We ran rev-vdW-DF2 on the band of the symmetric N-H stretch of weakly hydrogen-bonded NH2 bonded to Si (one mode per cell) at the reacting site after the step N-H* + SiMe2(NMe2)2 → N-SiMe2(NMe2)* + HNMe2 on β-Si3N4(0001) with 6.0 NH2 and 6.0 NH per nm² (1.5 nm² cell) (remark: such values missed their lab check in r2SCAN+rVV10; the product may have lower forms) and found that its harmonic wavenumber is 3353 cm-1.

We ran RPBE on O at the S position paired with a H interstitial defect in molybdenite (moly disulfide) [P63/mmc] (2H polytype, at the measured lattice, charge +1, C3v symmetry, local vibrational mode: the 3rd highest of 3) and found that its harmonic wavenumber is 497 cm-1.

We ran r²SCAN+rVV10 on the band of the Si-O stretch of OH bonded to Si (mixed with the bend of OH bonded to Si; motion of the slab's own bonds; the highest in wavenumber of 3 such; one mode per cell) at the reacting site after the step O-SiHCl2* + H2O → O-SiHCl(OH)* + HCl (earlier: SiHCl3 binds at O-H and loses Cl as HCl) on a-SiO2 terminated by OH at an areal density of 4.1 nm⁻² (1.5 nm² cell) (remark: such values missed their lab check in r2SCAN+rVV10; one small patch, and a learned potential made the glass; the product may have lower forms) and found that its harmonic wavenumber is 1024 cm-1.

When gaseous RhF3⁺ (doublet, cation of: rhodium trifluoride) is calculated with ωB97X-D3(BJ) (remark: a ground state's spin is unsure), the harmonic wavenumber (mode 1 of 6 in ascending order) is 137 cm-1, the harmonic wavenumber (mode 2 of 6 in ascending order) is 172 cm-1, the harmonic wavenumber (mode 3 of 6 in ascending order) is 178 cm-1, the harmonic wavenumber (mode 4 of 6 in ascending order) is 764 cm-1, the harmonic wavenumber (mode 5 of 6 in ascending order) is 792 cm-1 and the harmonic wavenumber (mode 6 of 6 in ascending order) is 792 cm-1.

When C at the Al position paired with Zn at the Al position in α-aluminum(III) oxide (charge +2, C1 symmetry, local vibrational mode: the highest of 3, mainly a stretch of O-C) is calculated with HSE06 at r²SCAN's lattice (remark: its lab check passed, but had no case like this), the harmonic wavenumber is 1480 cm-1.

When the band of the scissor of NH2 bonded to Hf and Si (one mode per cell) at the reacting site after the step N-H* + HfCl4 → N-HfCl3* + HCl on fully passivated Si(100)-2×1 with one NH2 on each dimer atom along one side of the row and one H on each along the other (1.2 nm² cell) is calculated with rev-vdW-DF2 (remark: the product may have lower forms), the harmonic wavenumber is 1494 cm-1.

We ran RPBE at r²SCAN's lattice on a H interstitial defect in baddeleyite-type hafnium(IV) oxide (charge -1, C1 symmetry, local vibrational mode: the 3rd highest of 3) and found that its harmonic wavenumber is 968 cm-1.

We ran rev-vdW-DF2 on the band of the skeletal bend at C bonded to As and three C (mixed with the C-C stretch of CH3 bonded to C; rock of CH3 bonded to C; the highest in wavenumber of 3 such; 2 modes per cell) at the reacting site after the step AsH2C(CH3)3(g) → AsHC(CH3)3* + H* (at two bonded surface atoms (bare Al and bare As)) on clean AlAs(110) (1.4 nm² cell) (remark: the product may have lower forms) and found that its harmonic wavenumber (intensity-weighted mean) is 1197 cm-1.

We ran r²SCAN+rVV10 on a gain peak (mostly the antisymmetric deformation of CH3 bonded to N; the higher in wavenumber of 2 such) in the infrared difference spectrum (after less before, reacting groups only, field normal to the surface, 20 cm-1 line width) of the step SiMe3(NMe2) → SiMe3* + NMe2* on bare AlN(10-10) (0.9 nm² cell) (remark: the product may have lower forms) and found that its harmonic wavenumber is 1497 cm-1.

When gaseous ScOF⁺ (doublet, cation of: fluorooxoscandium) is calculated with ωB97X-D3(BJ), the harmonic wavenumber (mode 1 of 3 in ascending order) is 159 cm-1, the harmonic wavenumber (mode 2 of 3 in ascending order) is 750 cm-1 and the harmonic wavenumber (mode 3 of 3 in ascending order) is 806 cm-1.

When P at the In position in bixbyite diindium trioxide (charge +2, C2 symmetry, local vibrational mode: the 4th highest of 4, mostly of atoms other than the defect's P) is calculated with r²SCAN (remark: its lab check passed, but had no case like this), the harmonic wavenumber is 864 cm-1.

We ran r²SCAN on a F interstitial defect in 4H-carborundum [P63mc] (4H polytype, charge -1, C3v symmetry, local vibrational mode: the 2nd highest of 2 found about its light atoms, mostly of atoms other than the defect's F, 2-fold degenerate, in a phonon gap) (remark: its lab check passed, but had no case like this; further local modes may be missing) and found that its harmonic wavenumber is 711 cm-1.

When gaseous LaF2 (name: lanthanum difluoride) is calculated with ωB97X-D3(BJ), the harmonic wavenumber (mode 1 of 3 in ascending order) is 114 cm-1, the harmonic wavenumber (mode 2 of 3 in ascending order) is 531 cm-1 and the harmonic wavenumber (mode 3 of 3 in ascending order) is 544 cm-1.

We ran ωB97X-D3(BJ) on gaseous InH(OH) (name: hydrido(hydroxo)indium) and found that its harmonic wavenumber (mode 1 of 6 in ascending order) is 371 cm-1, its harmonic wavenumber (mode 2 of 6 in ascending order) is 424 cm-1, its harmonic wavenumber (mode 3 of 6 in ascending order) is 578 cm-1, its harmonic wavenumber (mode 4 of 6 in ascending order) is 740 cm-1, its harmonic wavenumber (mode 5 of 6 in ascending order) is 1645 cm-1 and its harmonic wavenumber (mode 6 of 6 in ascending order) is 3903 cm-1.

We ran ωB97X-D3(BJ) on gaseous As(O)H2⁺ (singlet, cation of: dihydridooxoarsenic) and found that its harmonic wavenumber (mode 1 of 6 in ascending order) is 600 cm-1, its harmonic wavenumber (mode 2 of 6 in ascending order) is 648 cm-1, its harmonic wavenumber (mode 3 of 6 in ascending order) is 942 cm-1, its harmonic wavenumber (mode 4 of 6 in ascending order) is 1123 cm-1, its harmonic wavenumber (mode 5 of 6 in ascending order) is 2293 cm-1 and its harmonic wavenumber (mode 6 of 6 in ascending order) is 2348 cm-1.

We ran r²SCAN on a vacancy paired with a H interstitial defect in germanium (at the measured lattice, charge -3, C3v symmetry, local vibrational mode: the 2nd highest of 2, a bend or wag of H across its bond to Ge, 2-fold degenerate) (remark: the cell may be too small; less sure, as it changed much in a smaller cell) and found that its harmonic wavenumber is 449 cm-1 and its harmonic wavenumber (D in place of the defect's H) is 331 cm-1.